Q: What does HISS give for near-interface Sn_Zn plus H in an a-Al2O3/a-InGaZn4O7 stack (z = 6.8 Å into amorphous InGaZn4O7, with z = 0 at interface 1) (remark: one site in one model; not checked against measurements)?
A: The passivation reaction energy referenced to H2 molecules, with the Fermi level at mid-gap of amorphous InGaZn4O7 (negative = exothermic) is -1.32 eV.

Q: What does rev-vdW-DF2 give for an adatom of Bi on free-standing monolayer 1T-ZrS2 (remark: not checked against measurements)?
A: The energy of formation when neutral, from solid bismuth is 1.72 eV.

Task: estimate the harmonic transition-state theory on rev-vdW-DF2 result for CH3CH(CH3)OH(ads) → CH3CH(CH3)O(ads) + H(ads) on the Mo(110) surface (remark: this method missed its lab check on barriers).
Answer: log10 k_fwd (s⁻¹) at 200 °C 11.7, log10 k_fwd (s⁻¹) at 300 °C 12.0, log10 k_fwd (s⁻¹) at 400 °C 12.1, log10(k_rev/s⁻¹) at 300 °C, per site at unit coverages -2.5 and reactive sticking coefficient at 300 °C (log10) 0.0

Q: What does transition-state theory on optB88-vdW//r2SCAN+rVV10 give for MoCl5 adsorbed on a full inhibitor layer of iodoethane (bound by EtI + H* → C2H5* + HI; 4.5 per nm²), less one molecule per cell, on amorphous Al2O3 with 7.2×10¹⁴ OH/cm² (supercell area 1.11 nm², p_gas = 10 Pa) (remark: not checked against measurements; a better pose may have been missed; one patch of a glass that a learned potential made; the slab has a lower form; with estimated vibrations)?
A: The log10 of the equilibrium fractional coverage by the intact molecule at 400 °C, ignoring reactions is -7.0.

Q: What does PBE0-D3(BJ)//ωB97X-D3(BJ) give for the SiH2Cl⁻ + Br dissociation channel of electron attachment to an isolated SiH2ClBr molecule (remark: not checked against measurements)?
A: The thermodynamic threshold (T = 0 K) is 2.16 eV.

Task: estimate the PBEsol ΔSCF on r2SCAN+rVV10 geometries result for a Mo atom (in a molecule with no bond to the surface; bonded to 6 C) of intact adsorbed Mo(CO)6 on a-SiO2 with OH coverage of 4.1 nm⁻² (adsorbate coverage of 0.69 per nm²) (remark: its lab check passed, but had no case like this; one small patch, and a learned potential made the glass; the surface is metastable, as it has a lower form; its calibration, in a metal, may not carry over; less sure for a transition metal in a compound).
Answer: Mo 3d5/2 BE (vs. E_vac of the adsorbate-free surface, one-point calibration to experiment) 234.23 eV

Task: estimate the scalar-relativistic r2SCAN result for the Mg–Sc pair (neutral atoms, isolated) (lowest-lying electronic state obtained).
Answer: energy gap between the two lowest electronic configurations found at 0.5 Å 0.09 eV, energy gap between the two lowest electronic configurations found at 0.7 Å 0.87 eV, energy gap between the two lowest electronic configurations found at 0.8 Å 0.61 eV, energy gap between the two lowest electronic configurations found at 0.9 Å 0.04 eV, energy gap between the two lowest electronic configurations found at 1 Å 0.51 eV and energy gap between the two lowest electronic configurations found at 1.1 Å 0.35 eV

Task: estimate the HSE06-D3(BJ)//r2SCAN+rVV10 result for HfI4 adsorbed on Si(100)-(2×1) with H-Si-Si-H surface dimers (one H per dimer atom) (A = 1.18 nm² per cell) (remark: not checked against measurements).
Answer: adsorption energy of the intact molecule, negative when bound -0.84 eV